PET-OMAD-S (machine-learned potential) run on LaSc6AlN8 (space group C2/m) finished: bulk modulus = 184 GPa
vdW-DF-cx run on Sc₃Au₂Ag (space group P4/mmm) finished: density of states within about 0.2 eV of the Fermi level = 0.777 states/eV per atom
PBEsol+DMFT run on ordered CuCdS₀.₅Se₁.₅ (space group Cmmm), lattice parameters set to Cu₂Ge₂SSe₃ values finished: largest lasting moment of a d shell in the paramagnet = 0.023 μB, largest instantaneous moment of a d shell = 0.418 μB, mass enhancement of the quasiparticles = 1.008
r²SCAN run on TiTaNiCu₂ (space group P4/nmm), (110) plane strained biaxially by -2.4% finished: volume = 13.3 Å³ per atom
WC run on Pt₂CoNiAl₆ (space group Pm), (001) plane strained biaxially by +1.5% finished: theoretical band gap = 0.00 eV
PBEsol run on Ni₃CuAl₃ (space group R3m) finished: volume = 12.4 Å³ per atom
MACE-MPA-0 (machine-learned potential) run on LaGaO (space group P4/nmm) finished: lowest optical phonon at the zone centre (negative if imaginary) = 28.80 cm⁻¹
rev-vdW-DF2 run on Hf2TiSe6 (space group C2/m) finished: volume = 23.8 Å³ per atom
PBEsol run on Mg₂CuInS₄ (space group I4̄2m) finished: elastic constant C33 = 82.63 GPa, elastic constant C44 = 29.87 GPa, Poisson's ratio (Hill average) = 0.357, longitudinal speed of sound in a polycrystal = 5.259 km/s, transverse speed of sound in a polycrystal = 2.482 km/s, elastic Debye temperature = 298.4 K
WC run on NiAs-type BeTe (space group P63/mmc), at 10 GPa finished: theoretical band gap = 0.00 eV; vs observed: BeTe (F-43m) at ambient pressure: band gap = 2.8 eV (indirect)
r2SCANh run on NaAlSiO₄ (space group I4̄), I4̄-ordered, unlike-pair fraction 100% finished: theoretical band gap = 6.47 eV
r²SCAN run on pyrochlore indium digermanate, under biaxial strain of +1.5% in the (111) plane, other dimensions fixed finished: electron effective mass = 0.20 electron masses
EAM (force field) run on CuCo₂Al₃ (space group I4/mmm), shear strain of +6.75% between the [100] and [001] directions finished: energy relative to the unstrained cell = 12.52 meV/atom, shear stress = 4.531 GPa
revM06 run on LiCd₂GaSe₄ (space group I4̄) finished: theoretical band gap = 3.68 eV
r2SCAN+D3(BJ) run on VSSe (space group Cm), alternating spin-up and spin-down (010) planes finished: theoretical band gap = 0.00 eV
HSE12 run on Pb2SeTe (space group Imma) (remark: doubtful: it includes the strain energy of another functional's geometry) finished: energy relative to the P4/mmm order = -13.13 meV/atom